DFT results

1. PtCu3 (space group R-3m): SOGGA theoretical band gap 0.0 eV; vs experiment: PtCu3 (disordered fcc (A1), Fm-3m): band gap = 0 eV (metallic, no gap)
2. ZnGeO3 ilmenite, (0001)-plane biaxial strain: -2.4%: hybrid DFT (HSE06) theoretical band gap 4.8 eV
3. Ni2Al3In (space group Pn-3m): HISS theoretical band gap 0.0 eV
4. TiP2O6F2 (space group P-3m1): HSE06+D3 theoretical band gap 4.1 eV
5. Ba2NiHg (space group R3m): vdW-DF3-opt2 theoretical band gap 0.0 eV
6. Ag2Au (space group I4/mmm): r2SCAN+SOC theoretical band gap 0.0 eV
7. MgMnPt2 (space group Pmmm), +0.75% strain applied along the [110] axis: OFR2 theoretical band gap 0.0 eV
8. ZnMoO4 (space group P2/c), +3% uniaxial strain along [001]: hybrid DFT (HSE06) theoretical band gap 3.7 eV; vs experiment: unstrained ZnMoO4 (wolframite, P2/c): band gap = 3.22 eV
9. In7As2Sb5 (space group R3m), +0.75% strain applied along the [11-20] axis: DFT-PBEsol theoretical band gap 0.0 eV
10. Sr2CdAsSb (space group Cmc21), +1.5% biaxial strain in the (010) plane, other dimensions held: DD-r2SCANH theoretical band gap 1.1 eV
11. Zn5S4Te (space group R3m), at a pressure of 4.5 GPa: evGW0@PBEsol theoretical band gap 1.4 eV
12. ZrTi2Se3H3I3 (space group Cm): DD-RSH-CAM theoretical band gap 1.8 eV